Simulation summary

Q: What does LDA give for tetragonal MnCu5As in #123 (pressure: 20 GPa)?
A: The electronic density of states near the Fermi level (within about 0.2 eV) is 0.571 states/eV per atom, the spin polarization near the Fermi level is -34.02 % and the largest on-site spin moment is 3.214 μB.